First-principles data

Cs$_{6}$TcP$_{4}$ in #186; r2SCAN+rVV10; formation energy from the elements: -0.51 eV/atom